Q: What does r²SCAN give for CrB-type HfAl in Cmcm?
A: The G-modulus is 81.7 GPa, the modulus of elasticity is 201 GPa, the Poisson's ratio is 0.23, the ρ is 9.09 g/cm3, the hydrostatic bulk modulus is 124 GPa and the universal anisotropic index is 0.58.
Experiment gives HfAl (Cmcm) a density of 9.07 g/cm³ (Bf type, powder, X-ray density from cell).

Q: What does r²SCAN give for Li2SeO4·H2O in P21?
A: The G-modulus is 17.8 GPa, the modulus of elasticity is 43.5 GPa, the Poisson's ratio is 0.23, the ρ is 2.60 g/cm3, the hydrostatic bulk modulus is 26.4 GPa and the universal anisotropic index is 0.31.
When Li2SeO4·H2O (P21) is measured, the density is 2.565 g/cm³.

Q: What does r²SCAN give for FeNi9Ga2 in P4/mmm?
A: The G-modulus is 98.9 GPa, the modulus of elasticity is 256 GPa, the Poisson's ratio is 0.29, the ρ is 9.10 g/cm3, the hydrostatic bulk modulus is 205 GPa and the universal anisotropic index is 0.94.

Task: estimate the r²SCAN result for Rh₂UGe₂ in P4/nmm, tetragonal.
Answer: G-modulus 44.2 GPa, modulus of elasticity 121 GPa, Poisson's ratio 0.37, ρ 11 g/cm3, hydrostatic bulk modulus 152 GPa and universal anisotropic index 0.18

Task: estimate the r²SCAN result for Eu3Ga2P4 in C2/c.
Answer: G-modulus 33.5 GPa, modulus of elasticity 84.0 GPa, Poisson's ratio 0.25, ρ 5.64 g/cm3, hydrostatic bulk modulus 55.8 GPa and universal anisotropic index 0.46

Q: What does r²SCAN give for HfNa₂Si₂O₇ in P-1, triclinic?
A: The G-modulus is 39.1 GPa, the modulus of elasticity is 96.8 GPa, the Poisson's ratio is 0.24, the ρ is 4.39 g/cm3, the hydrostatic bulk modulus is 45.0 GPa and the universal anisotropic index is 7.0.

Q: What does r²SCAN give for MgBi₄O₉ in P2/c, monoclinic?
A: The G-modulus is 36.6 GPa, the modulus of elasticity is 96.9 GPa, the Poisson's ratio is 0.32, the ρ is 8.38 g/cm3, the hydrostatic bulk modulus is 88.9 GPa and the universal anisotropic index is 0.93.

Q: What does r²SCAN give for LiIO₄ (lithium periodate) in P2₁/c, monoclinic?
A: The G-modulus is 16.0 GPa, the modulus of elasticity is 40.5 GPa, the Poisson's ratio is 0.27, the ρ is 3.80 g/cm3, the hydrostatic bulk modulus is 28.6 GPa and the universal anisotropic index is 0.47.